Relaxed structures from a DFT study of a neutral P atom on As's site in clean InAs(001)-β2(2×4)

They can include metastable forms and reference structures, such as a clean host or a free molecule. Learned potentials proposed many of the starting structures, and made any amorphous part.

A slab (As87H24In76P), relaxed in r2SCAN+rVV10 with the first 56 atoms held:
188
Lattice="17.2042 0 0 0 17.2042 0 0 0 27.5" pbc="T T F"
H 0.987 0 6
H 3.314 0 6
H 7.615 0 6
H 9.589 0 6
H 11.916 0 6
H 16.217 0 6
H 3.314 4.301 6
H 5.288 4.301 6
H 7.615 4.301 6
H 11.916 4.301 6
H 13.89 4.301 6
H 16.217 4.301 6
H 0.987 8.602 6
H 3.314 8.602 6
H 7.615 8.602 6
H 9.589 8.602 6
H 11.916 8.602 6
H 16.217 8.602 6
H 3.314 12.903 6
H 5.288 12.903 6
H 7.615 12.903 6
H 11.916 12.903 6
H 13.89 12.903 6
H 16.217 12.903 6
As 2.15 0 6.994
As 6.452 0 6.994
As 10.753 0 6.994
As 15.054 0 6.994
As 2.15 4.301 6.994
As 6.452 4.301 6.994
As 10.753 4.301 6.994
As 15.054 4.301 6.994
As 2.15 8.602 6.994
As 6.452 8.602 6.994
As 10.753 8.602 6.994
As 15.054 8.602 6.994
As 2.15 12.903 6.994
As 6.452 12.903 6.994
As 10.753 12.903 6.994
As 15.054 12.903 6.994
In 2.15 2.15 8.514
In 6.452 2.15 8.514
In 10.753 2.15 8.514
In 15.054 2.15 8.514
In 2.15 6.452 8.514
In 6.452 6.452 8.514
In 10.753 6.452 8.514
In 15.054 6.452 8.514
In 2.15 10.753 8.514
In 6.452 10.753 8.514
In 10.753 10.753 8.514
In 15.054 10.753 8.514
In 2.15 15.054 8.514
In 6.452 15.054 8.514
In 10.753 15.054 8.514
In 15.054 15.054 8.514
As 4.318 2.102 10.049
As 12.927 2.097 10.043
As 0.022 2.17 10.043
As 0.023 6.426 10.029
As 8.622 6.419 10.025
As 4.325 6.502 10.025
As 12.924 6.508 10.028
As 4.318 10.705 10.049
As 12.927 10.7 10.043
As 0.022 10.774 10.043
As 0.023 15.029 10.029
As 8.622 15.021 10.025
As 4.325 15.105 10.024
As 12.925 15.111 10.028
As 8.632 2.176 10.05
As 8.632 10.779 10.05
In 4.353 4.317 11.497
In 12.972 4.31 11.482
In 8.677 8.583 11.539
In 4.353 12.921 11.497
In 12.973 12.913 11.482
In 8.677 17.185 11.54
In 0.12 4.305 11.569
In 8.74 4.314 11.585
In 0.059 8.592 11.551
In 4.418 8.587 11.622
In 13.035 8.596 11.631
In 0.12 12.909 11.57
In 8.739 12.917 11.585
In 0.059 17.194 11.553
In 4.419 17.189 11.623
In 13.035 17.198 11.632
As 6.523 4.296 13.004
As 15.124 4.329 13.008
As 6.523 12.901 13.004
As 15.125 12.934 13.009
As 2.249 4.347 13.078
As 10.889 4.346 13.078
As 2.221 8.555 13.094
As 6.568 8.597 13.126
As 10.829 8.554 13.093
As 10.889 12.95 13.077
As 2.249 12.952 13.078
As 2.222 17.158 13.096
As 6.568 17.199 13.127
As 10.83 17.156 13.094
As 15.169 8.574 13.155
As 15.168 17.176 13.158
In 2.28 2.167 14.522
In 10.8 2.165 14.519
In 2.279 10.77 14.518
In 10.801 10.768 14.517
In 6.538 2.192 14.582
In 15.139 2.212 14.559
In 6.537 6.4 14.578
In 6.536 10.795 14.58
In 15.141 10.813 14.556
In 6.54 15.003 14.58
In 2.15 6.431 14.698
In 10.929 6.43 14.697
In 15.142 6.385 14.656
In 2.153 15.035 14.701
In 10.93 15.033 14.699
In 15.141 14.988 14.659
As 0.139 2.22 15.997
As 12.938 2.2 16.001
As 0.139 10.82 15.995
As 12.94 10.802 15.996
As 4.392 2.221 16.092
As 8.689 2.229 16.085
As 4.383 6.372 16.099
As 8.695 6.36 16.095
As 4.388 10.822 16.087
As 8.689 10.837 16.081
As 4.387 14.975 16.103
As 8.697 14.965 16.1
As 0.011 6.413 16.297
As 13.07 6.416 16.297
As 0.011 15.017 16.299
As 13.068 15.018 16.302
In 8.724 8.604 17.444
In 4.357 -0.001 17.474
In 8.728 -0.001 17.458
In 4.344 8.6 17.467
In 13.286 0.146 17.589
In 17.003 0.155 17.574
In 13.293 8.747 17.581
In 17.005 8.755 17.573
In 4.454 4.296 17.746
In 8.633 4.292 17.748
In 4.453 12.894 17.745
In 13.178 4.156 17.755
In 17.107 4.161 17.764
In 13.178 12.754 17.755
In 17.105 12.763 17.761
In 8.637 12.896 17.752
As 2.114 0.01 18.917
As 6.546 0 18.881
As 10.962 0.012 18.915
As 2.111 8.609 18.922
As 6.54 8.599 18.86
As 10.963 8.62 18.894
As 15.149 0.885 19.318
As 2.243 4.286 19.276
As 10.842 4.289 19.279
As 15.149 9.485 19.316
As 2.241 12.887 19.272
As 10.845 12.881 19.284
As 15.14 3.38 19.379
As 6.546 4.291 19.425
As 15.141 11.98 19.377
As 6.545 12.886 19.423
In 2.903 1.99 20.418
In 10.179 1.991 20.422
In 2.902 6.601 20.388
In 10.17 6.615 20.353
In 2.903 10.593 20.418
In 10.168 10.58 20.417
In 2.89 15.203 20.386
In 10.193 15.204 20.387
In 6.544 1.882 20.718
In 6.555 6.713 20.695
In 6.547 10.47 20.703
In 6.545 15.303 20.7
P 8.622 7.341 22.169
As 4.463 1.221 22.327
As 8.621 1.222 22.332
As 4.473 7.349 22.304
As 8.619 9.697 22.301
As 4.472 9.832 22.323
As 4.457 15.943 22.306
As 8.63 15.944 22.31

A slab (As87H24In76P), relaxed in r2SCAN+rVV10 with the first 56 atoms held:
188
Lattice="17.2042 0 0 0 17.2042 0 0 0 27.5" pbc="T T F"
H 0.987 0 6
H 3.314 0 6
H 7.615 0 6
H 9.589 0 6
H 11.916 0 6
H 16.217 0 6
H 3.314 4.301 6
H 5.288 4.301 6
H 7.615 4.301 6
H 11.916 4.301 6
H 13.89 4.301 6
H 16.217 4.301 6
H 0.987 8.602 6
H 3.314 8.602 6
H 7.615 8.602 6
H 9.589 8.602 6
H 11.916 8.602 6
H 16.217 8.602 6
H 3.314 12.903 6
H 5.288 12.903 6
H 7.615 12.903 6
H 11.916 12.903 6
H 13.89 12.903 6
H 16.217 12.903 6
As 2.15 0 6.994
As 6.452 0 6.994
As 10.753 0 6.994
As 15.054 0 6.994
As 2.15 4.301 6.994
As 6.452 4.301 6.994
As 10.753 4.301 6.994
As 15.054 4.301 6.994
As 2.15 8.602 6.994
As 6.452 8.602 6.994
As 10.753 8.602 6.994
As 15.054 8.602 6.994
As 2.15 12.903 6.994
As 6.452 12.903 6.994
As 10.753 12.903 6.994
As 15.054 12.903 6.994
In 2.15 2.15 8.514
In 6.452 2.15 8.514
In 10.753 2.15 8.514
In 15.054 2.15 8.514
In 2.15 6.452 8.514
In 6.452 6.452 8.514
In 10.753 6.452 8.514
In 15.054 6.452 8.514
In 2.15 10.753 8.514
In 6.452 10.753 8.514
In 10.753 10.753 8.514
In 15.054 10.753 8.514
In 2.15 15.054 8.514
In 6.452 15.054 8.514
In 10.753 15.054 8.514
In 15.054 15.054 8.514
As 4.318 2.103 10.049
As 12.927 2.097 10.043
As 0.022 2.17 10.043
As 0.023 6.426 10.029
As 8.622 6.419 10.025
As 4.325 6.502 10.025
As 12.924 6.508 10.028
As 4.318 10.705 10.049
As 12.927 10.7 10.043
As 0.022 10.773 10.043
As 0.023 15.029 10.029
As 8.622 15.021 10.025
As 4.325 15.105 10.024
As 12.924 15.111 10.028
As 8.632 2.176 10.05
As 8.632 10.779 10.05
In 4.353 4.317 11.497
In 12.973 4.31 11.482
In 8.677 8.583 11.539
In 4.353 12.921 11.496
In 12.973 12.913 11.482
In 8.677 17.185 11.54
In 0.12 4.305 11.57
In 8.74 4.314 11.585
In 0.059 8.592 11.551
In 4.418 8.587 11.622
In 13.035 8.596 11.631
In 0.12 12.909 11.57
In 8.74 12.917 11.585
In 0.059 17.194 11.553
In 4.419 17.19 11.623
In 13.035 17.198 11.632
As 6.523 4.297 13.004
As 15.125 4.329 13.009
As 6.523 12.901 13.004
As 15.125 12.934 13.009
As 2.249 4.347 13.078
As 10.889 4.345 13.078
As 2.221 8.555 13.094
As 6.568 8.597 13.126
As 10.829 8.554 13.093
As 10.889 12.949 13.078
As 2.249 12.952 13.078
As 2.222 17.157 13.096
As 6.568 17.201 13.127
As 10.83 17.156 13.094
As 15.169 8.573 13.155
As 15.168 17.176 13.158
In 2.28 2.167 14.522
In 10.799 2.165 14.52
In 2.278 10.77 14.518
In 10.8 10.768 14.517
In 6.539 2.193 14.584
In 15.138 2.211 14.559
In 6.537 6.4 14.578
In 6.537 10.796 14.58
In 15.141 10.813 14.556
In 6.538 15.003 14.579
In 2.15 6.431 14.698
In 10.931 6.43 14.696
In 15.143 6.385 14.656
In 2.153 15.034 14.702
In 10.93 15.033 14.698
In 15.141 14.988 14.659
As 0.139 2.219 15.996
As 12.938 2.199 16.001
As 0.139 10.821 15.995
As 12.94 10.801 15.996
As 4.391 2.22 16.091
As 8.69 2.231 16.088
As 4.383 6.372 16.1
As 8.696 6.359 16.094
As 4.388 10.823 16.086
As 8.688 10.836 16.081
As 4.387 14.974 16.104
As 8.696 14.967 16.098
As 0.011 6.414 16.298
As 13.07 6.415 16.297
As 0.011 15.016 16.299
As 13.068 15.017 16.301
In 8.725 8.6 17.444
In 4.357 -0.001 17.474
In 8.727 0 17.458
In 4.345 8.601 17.467
In 13.287 0.145 17.588
In 17.003 0.154 17.574
In 13.293 8.747 17.581
In 17.004 8.756 17.573
In 4.453 4.295 17.745
In 4.455 12.893 17.745
In 8.633 12.898 17.748
In 13.177 4.155 17.756
In 17.105 4.16 17.762
In 8.637 4.295 17.753
In 13.178 12.753 17.754
In 17.105 12.762 17.762
As 2.114 0.01 18.917
As 6.546 -0.001 18.881
As 10.962 0.008 18.914
As 2.111 8.613 18.921
As 6.54 8.605 18.861
As 10.965 8.602 18.894
As 15.149 0.884 19.318
As 2.241 4.285 19.274
As 10.845 4.291 19.286
As 15.149 9.485 19.316
As 2.242 12.885 19.274
As 10.842 12.882 19.279
As 15.14 3.379 19.379
As 6.545 4.291 19.424
As 15.14 11.98 19.378
As 6.546 12.885 19.425
In 2.902 1.99 20.418
In 10.182 1.988 20.419
In 2.891 6.601 20.387
In 10.175 6.612 20.386
In 2.912 10.592 20.418
In 10.161 10.576 20.385
In 2.891 15.203 20.386
In 10.19 15.202 20.388
In 6.544 1.881 20.717
In 6.545 6.714 20.687
In 6.556 10.471 20.712
In 6.545 15.302 20.701
P 8.617 9.825 22.19
As 4.464 1.22 22.326
As 8.623 1.222 22.329
As 4.463 7.343 22.301
As 8.622 7.468 22.285
As 4.479 9.825 22.326
As 4.457 15.943 22.306
As 8.628 15.945 22.311

A slab (As87H24In76P), relaxed in r2SCAN+rVV10 with the first 56 atoms held:
188
Lattice="17.2042 0 0 0 17.2042 0 0 0 27.5" pbc="T T F"
H 0.987 0 6
H 3.314 0 6
H 7.615 0 6
H 9.589 0 6
H 11.916 0 6
H 16.217 0 6
H 3.314 4.301 6
H 5.288 4.301 6
H 7.615 4.301 6
H 11.916 4.301 6
H 13.89 4.301 6
H 16.217 4.301 6
H 0.987 8.602 6
H 3.314 8.602 6
H 7.615 8.602 6
H 9.589 8.602 6
H 11.916 8.602 6
H 16.217 8.602 6
H 3.314 12.903 6
H 5.288 12.903 6
H 7.615 12.903 6
H 11.916 12.903 6
H 13.89 12.903 6
H 16.217 12.903 6
As 2.15 0 6.994
As 6.452 0 6.994
As 10.753 0 6.994
As 15.054 0 6.994
As 2.15 4.301 6.994
As 6.452 4.301 6.994
As 10.753 4.301 6.994
As 15.054 4.301 6.994
As 2.15 8.602 6.994
As 6.452 8.602 6.994
As 10.753 8.602 6.994
As 15.054 8.602 6.994
As 2.15 12.903 6.994
As 6.452 12.903 6.994
As 10.753 12.903 6.994
As 15.054 12.903 6.994
In 2.15 2.15 8.514
In 6.452 2.15 8.514
In 10.753 2.15 8.514
In 15.054 2.15 8.514
In 2.15 6.452 8.514
In 6.452 6.452 8.514
In 10.753 6.452 8.514
In 15.054 6.452 8.514
In 2.15 10.753 8.514
In 6.452 10.753 8.514
In 10.753 10.753 8.514
In 15.054 10.753 8.514
In 2.15 15.054 8.514
In 6.452 15.054 8.514
In 10.753 15.054 8.514
In 15.054 15.054 8.514
As 4.318 2.104 10.049
As 12.926 2.1 10.044
As 0.023 2.174 10.044
As 8.632 2.177 10.05
As 0.023 6.426 10.029
As 8.622 6.419 10.025
As 4.325 6.503 10.024
As 12.924 6.509 10.028
As 4.318 10.705 10.049
As 12.926 10.699 10.043
As 0.023 10.773 10.043
As 8.632 10.779 10.05
As 0.024 15.026 10.03
As 8.623 15.02 10.025
As 4.324 15.104 10.024
As 12.924 15.108 10.028
In 4.352 4.319 11.497
In 12.969 4.313 11.486
In 8.675 8.583 11.538
In 4.352 12.92 11.497
In 12.969 12.91 11.486
In 0.058 17.194 11.548
In 8.678 17.185 11.537
In 0.123 4.308 11.573
In 8.741 4.315 11.584
In 0.06 8.592 11.551
In 4.42 8.587 11.622
In 13.034 8.596 11.632
In 0.124 12.906 11.573
In 8.741 12.916 11.584
In 4.418 17.189 11.62
In 13.035 17.198 11.628
As 6.524 4.297 13.001
As 15.125 4.331 13.008
As 6.524 12.902 13.001
As 15.125 12.933 13.007
As 2.252 4.355 13.085
As 10.886 4.353 13.085
As 2.223 8.555 13.094
As 6.568 8.598 13.126
As 10.827 8.553 13.093
As 2.252 12.944 13.085
As 10.886 12.941 13.084
As 2.22 17.157 13.09
As 6.568 17.2 13.121
As 10.83 17.156 13.09
As 15.169 8.573 13.154
As 15.169 17.176 13.152
In 2.278 2.166 14.516
In 10.801 2.164 14.515
In 2.287 10.761 14.53
In 10.792 10.759 14.529
In 6.538 2.192 14.578
In 15.139 2.21 14.554
In 6.539 6.398 14.576
In 6.538 10.799 14.578
In 15.14 10.813 14.553
In 6.539 15.005 14.575
In 2.159 6.44 14.709
In 10.922 6.439 14.708
In 15.141 6.386 14.656
In 2.15 15.035 14.695
In 10.931 15.033 14.695
In 15.141 14.989 14.654
As 0.138 2.218 15.992
As 12.939 2.196 15.995
As 0.138 10.821 15.992
As 12.94 10.8 15.995
As 4.389 2.216 16.082
As 8.689 2.228 16.08
As 4.396 6.385 16.11
As 8.685 6.375 16.108
As 4.4 10.811 16.097
As 8.678 10.822 16.095
As 4.384 14.979 16.095
As 8.696 14.968 16.092
As 0.011 6.413 16.297
As 13.069 6.415 16.297
As 0.01 15.016 16.295
As 13.07 15.019 16.296
In 4.355 -0.001 17.47
In 8.727 -0.001 17.454
In 4.42 8.601 17.505
In 8.663 8.602 17.49
In 13.288 0.145 17.584
In 17.002 0.153 17.57
In 13.282 8.747 17.583
In 17.009 8.756 17.569
In 13.18 4.151 17.749
In 4.452 4.291 17.732
In 8.634 4.291 17.74
In 13.182 12.755 17.748
In 4.451 12.899 17.732
In 8.634 12.899 17.74
In 17.105 4.158 17.759
In 17.103 12.763 17.758
As 2.113 0.011 18.912
As 6.545 -0.001 18.877
As 10.963 0.011 18.908
As 2.134 8.614 18.895
P 6.545 8.602 18.885
As 10.943 8.615 18.891
As 15.149 0.883 19.315
As 2.241 4.282 19.264
As 10.846 4.283 19.267
As 15.149 9.482 19.313
As 2.24 12.89 19.264
As 10.847 12.89 19.267
As 15.14 3.378 19.375
As 6.541 4.292 19.406
As 15.14 11.978 19.375
As 6.54 12.886 19.406
In 2.901 1.99 20.413
In 10.182 1.99 20.413
In 2.885 6.602 20.371
In 10.195 6.603 20.37
In 2.898 10.594 20.405
In 10.184 10.593 20.406
In 2.888 15.204 20.381
In 10.193 15.204 20.38
In 6.542 6.73 20.636
In 6.543 1.884 20.712
In 6.543 10.454 20.653
In 6.543 15.3 20.696
As 4.463 1.223 22.321
As 8.622 1.223 22.323
As 4.473 7.346 22.27
As 8.61 7.343 22.273
As 4.482 9.824 22.293
As 8.603 9.822 22.294
As 4.455 15.945 22.3
As 8.63 15.944 22.302

A slab (As87H24In76P), relaxed in r2SCAN+rVV10 with the first 56 atoms held:
188
Lattice="17.2042 0 0 0 17.2042 0 0 0 27.5" pbc="T T F"
H 0.987 0 6
H 3.314 0 6
H 7.615 0 6
H 9.589 0 6
H 11.916 0 6
H 16.217 0 6
H 3.314 4.301 6
H 5.288 4.301 6
H 7.615 4.301 6
H 11.916 4.301 6
H 13.89 4.301 6
H 16.217 4.301 6
H 0.987 8.602 6
H 3.314 8.602 6
H 7.615 8.602 6
H 9.589 8.602 6
H 11.916 8.602 6
H 16.217 8.602 6
H 3.314 12.903 6
H 5.288 12.903 6
H 7.615 12.903 6
H 11.916 12.903 6
H 13.89 12.903 6
H 16.217 12.903 6
As 2.15 0 6.994
As 6.452 0 6.994
As 10.753 0 6.994
As 15.054 0 6.994
As 2.15 4.301 6.994
As 6.452 4.301 6.994
As 10.753 4.301 6.994
As 15.054 4.301 6.994
As 2.15 8.602 6.994
As 6.452 8.602 6.994
As 10.753 8.602 6.994
As 15.054 8.602 6.994
As 2.15 12.903 6.994
As 6.452 12.903 6.994
As 10.753 12.903 6.994
As 15.054 12.903 6.994
In 2.15 2.15 8.514
In 6.452 2.15 8.514
In 10.753 2.15 8.514
In 15.054 2.15 8.514
In 2.15 6.452 8.514
In 6.452 6.452 8.514
In 10.753 6.452 8.514
In 15.054 6.452 8.514
In 2.15 10.753 8.514
In 6.452 10.753 8.514
In 10.753 10.753 8.514
In 15.054 10.753 8.514
In 2.15 15.054 8.514
In 6.452 15.054 8.514
In 10.753 15.054 8.514
In 15.054 15.054 8.514
As 4.318 2.104 10.05
As 12.927 2.098 10.043
As 0.022 2.173 10.044
As 8.631 2.178 10.05
As 0.023 6.426 10.029
As 8.622 6.419 10.025
As 4.324 6.503 10.025
As 12.924 6.508 10.027
As 4.317 10.705 10.049
As 12.927 10.699 10.043
As 0.022 10.773 10.044
As 8.631 10.779 10.05
As 0.023 15.025 10.03
As 8.622 15.021 10.024
As 4.324 15.103 10.025
As 12.925 15.11 10.027
In 4.352 4.319 11.498
In 12.975 4.31 11.482
In 8.678 8.583 11.538
In 4.351 12.918 11.499
In 12.975 12.912 11.481
In 0.06 17.194 11.548
In 8.677 17.186 11.537
In 0.118 4.308 11.574
In 8.739 4.316 11.584
In 0.058 8.591 11.551
In 4.416 8.587 11.623
In 13.034 8.595 11.632
In 0.117 12.905 11.574
In 8.738 12.917 11.583
In 4.417 17.188 11.622
In 13.038 17.198 11.631
As 6.523 4.3 13.005
As 15.123 4.337 13.016
As 6.522 12.897 13.005
As 15.122 12.925 13.016
As 2.248 4.349 13.081
As 10.89 4.346 13.074
As 2.22 8.555 13.096
As 6.568 8.598 13.124
As 10.829 8.555 13.093
As 2.246 12.948 13.082
As 10.889 12.953 13.073
As 2.221 17.156 13.095
As 6.568 17.2 13.123
As 10.83 17.157 13.089
As 15.168 8.572 13.156
As 15.172 17.175 13.154
In 2.28 2.165 14.52
In 10.801 2.165 14.514
In 2.274 10.766 14.525
In 10.802 10.773 14.512
In 6.537 2.193 14.578
In 15.143 2.211 14.554
In 6.538 6.404 14.58
In 6.536 10.792 14.582
In 15.134 10.804 14.567
In 6.537 15.003 14.574
In 2.148 6.433 14.704
In 10.934 6.429 14.695
In 15.135 6.393 14.669
In 2.15 15.033 14.702
In 10.931 15.036 14.694
In 15.145 14.987 14.656
As 0.141 2.217 15.997
As 12.941 2.195 15.992
As 0.134 10.813 16.005
As 12.929 10.79 16.004
As 4.392 2.219 16.087
As 8.69 2.229 16.079
As 4.385 6.374 16.102
As 8.7 6.365 16.094
As 4.388 10.821 16.089
As 8.692 10.835 16.079
As 4.386 14.976 16.1
As 8.696 14.969 16.091
As 0.009 6.412 16.305
As 13.06 6.426 16.31
As 0.011 15.011 16.302
As 13.07 15.022 16.293
In 8.753 8.604 17.446
In 4.357 -0.001 17.47
In 8.728 0 17.452
In 4.358 8.602 17.473
In 13.29 0.147 17.584
In 17.003 0.152 17.573
In 13.204 8.751 17.63
In 16.979 8.75 17.585
In 13.185 4.152 17.741
In 4.455 4.293 17.742
In 8.636 4.292 17.741
In 13.184 12.759 17.739
In 4.452 12.897 17.743
In 8.634 12.901 17.74
In 17.108 4.157 17.767
In 17.1 12.756 17.77
As 2.116 0.01 18.915
As 6.548 0.001 18.877
As 10.964 0.013 18.905
As 2.109 8.613 18.915
As 6.563 8.603 18.865
P 10.917 8.617 18.878
As 15.149 0.879 19.32
As 2.244 4.285 19.274
As 10.857 4.294 19.255
As 15.116 9.477 19.325
As 2.241 12.886 19.275
As 10.855 12.881 19.253
As 15.138 3.374 19.376
As 6.549 4.285 19.417
As 15.127 11.975 19.38
As 6.546 12.892 19.417
In 10.216 6.643 20.31
In 10.205 10.557 20.347
In 2.905 1.989 20.417
In 10.191 1.999 20.413
In 2.9 6.605 20.381
In 2.911 10.59 20.416
In 2.893 15.204 20.385
In 10.201 15.199 20.377
In 6.55 1.878 20.716
In 6.564 6.704 20.685
In 6.563 10.481 20.705
In 6.55 15.307 20.698
As 4.469 1.224 22.326
As 8.633 1.225 22.325
As 4.48 7.342 22.294
As 8.676 7.344 22.263
As 4.486 9.824 22.316
As 8.668 9.824 22.286
As 4.462 15.946 22.303
As 8.641 15.946 22.301

A slab (As87H24In76P), relaxed in r2SCAN+rVV10 with the first 56 atoms held:
188
Lattice="17.2042 0 0 0 17.2042 0 0 0 27.5" pbc="T T F"
H 0.987 0 6
H 3.314 0 6
H 7.615 0 6
H 9.589 0 6
H 11.916 0 6
H 16.217 0 6
H 3.314 4.301 6
H 5.288 4.301 6
H 7.615 4.301 6
H 11.916 4.301 6
H 13.89 4.301 6
H 16.217 4.301 6
H 0.987 8.602 6
H 3.314 8.602 6
H 7.615 8.602 6
H 9.589 8.602 6
H 11.916 8.602 6
H 16.217 8.602 6
H 3.314 12.903 6
H 5.288 12.903 6
H 7.615 12.903 6
H 11.916 12.903 6
H 13.89 12.903 6
H 16.217 12.903 6
As 2.15 0 6.994
As 6.452 0 6.994
As 10.753 0 6.994
As 15.054 0 6.994
As 2.15 4.301 6.994
As 6.452 4.301 6.994
As 10.753 4.301 6.994
As 15.054 4.301 6.994
As 2.15 8.602 6.994
As 6.452 8.602 6.994
As 10.753 8.602 6.994
As 15.054 8.602 6.994
As 2.15 12.903 6.994
As 6.452 12.903 6.994
As 10.753 12.903 6.994
As 15.054 12.903 6.994
In 2.15 2.15 8.514
In 6.452 2.15 8.514
In 10.753 2.15 8.514
In 15.054 2.15 8.514
In 2.15 6.452 8.514
In 6.452 6.452 8.514
In 10.753 6.452 8.514
In 15.054 6.452 8.514
In 2.15 10.753 8.514
In 6.452 10.753 8.514
In 10.753 10.753 8.514
In 15.054 10.753 8.514
In 2.15 15.054 8.514
In 6.452 15.054 8.514
In 10.753 15.054 8.514
In 15.054 15.054 8.514
As 4.317 2.102 10.049
As 12.926 2.096 10.044
As 0.022 2.17 10.044
As 0.023 6.427 10.029
As 8.622 6.419 10.025
As 4.325 6.503 10.024
As 12.924 6.51 10.028
As 4.317 10.705 10.049
As 12.926 10.698 10.044
As 0.023 10.772 10.044
As 0.023 15.029 10.03
As 8.622 15.021 10.025
As 4.324 15.104 10.024
As 12.924 15.112 10.029
As 8.632 2.176 10.05
As 8.632 10.779 10.05
In 4.353 4.318 11.494
In 12.971 4.31 11.48
In 8.678 8.584 11.538
In 4.351 12.92 11.495
In 12.972 12.912 11.48
In 8.678 17.184 11.538
In 0.12 4.306 11.569
In 8.74 4.315 11.583
In 0.06 8.592 11.553
In 4.417 8.587 11.623
In 13.033 8.596 11.636
In 0.12 12.908 11.57
In 8.741 12.917 11.584
In 0.06 17.194 11.553
In 4.417 17.188 11.623
In 13.033 17.198 11.636
As 6.522 4.296 13.001
As 15.124 4.331 13.006
As 6.522 12.899 13.001
As 15.124 12.933 13.007
As 2.249 4.349 13.077
As 10.888 4.347 13.077
As 2.223 8.553 13.099
As 6.568 8.6 13.124
As 10.826 8.551 13.099
As 10.889 12.949 13.078
As 2.248 12.951 13.079
As 2.223 17.16 13.099
As 6.568 17.197 13.123
As 10.826 17.158 13.099
As 15.169 8.577 13.158
As 15.169 17.173 13.157
In 2.284 2.171 14.523
In 10.794 2.17 14.523
In 2.278 10.769 14.52
In 10.799 10.768 14.519
In 6.537 2.189 14.576
In 15.139 2.211 14.552
In 6.538 6.402 14.571
In 6.537 10.797 14.581
In 15.139 10.817 14.559
In 6.538 15 14.576
In 2.153 6.427 14.705
In 10.926 6.426 14.704
In 15.14 6.386 14.655
In 2.148 15.034 14.702
In 10.931 15.032 14.701
In 15.141 14.985 14.66
As 0.138 2.219 15.991
As 12.939 2.197 15.993
As 0.139 10.827 15.998
As 12.938 10.806 16
As 4.396 2.226 16.091
As 8.681 2.238 16.089
As 4.392 6.365 16.102
As 8.687 6.354 16.1
As 4.389 10.825 16.088
As 8.688 10.837 16.086
As 4.385 14.97 16.1
As 8.694 14.959 16.098
As 0.01 6.416 16.295
As 13.069 6.419 16.296
As 0.01 15.014 16.302
As 13.069 15.017 16.302
In 8.725 8.6 17.444
In 8.726 17.202 17.445
In 4.356 8.599 17.46
In 4.355 17.202 17.46
In 13.29 0.147 17.584
In 16.998 0.155 17.57
In 13.29 8.75 17.583
In 16.999 8.758 17.569
In 13.176 4.153 17.744
In 4.454 12.896 17.749
In 17.11 4.16 17.755
In 4.499 4.293 17.758
In 8.586 4.294 17.766
In 13.175 12.755 17.762
In 17.111 12.762 17.773
In 8.63 12.896 17.758
As 2.113 0.006 18.905
As 6.545 0.015 18.867
As 10.962 0.005 18.9
As 2.114 8.614 18.904
As 6.545 8.587 18.868
As 10.961 8.614 18.899
As 2.254 4.283 19.246
As 10.833 4.283 19.249
As 15.149 0.889 19.319
As 15.149 9.483 19.32
As 2.245 12.886 19.285
As 10.842 12.885 19.288
As 15.14 3.383 19.375
P 6.54 4.288 19.38
As 15.14 11.976 19.385
As 6.54 12.889 19.434
In 2.893 1.993 20.397
In 10.19 1.992 20.397
In 2.878 6.596 20.366
In 10.204 6.596 20.366
In 2.909 10.581 20.418
In 10.175 10.581 20.418
In 2.894 15.211 20.389
In 10.189 15.211 20.389
In 6.543 6.636 20.636
In 6.543 1.946 20.654
In 6.543 10.461 20.714
In 6.543 15.325 20.696
As 4.48 1.266 22.294
As 8.605 1.266 22.295
As 4.472 7.299 22.27
As 8.613 7.299 22.272
As 4.47 9.782 22.319
As 8.616 9.781 22.321
As 4.463 15.987 22.297
As 8.622 15.987 22.3
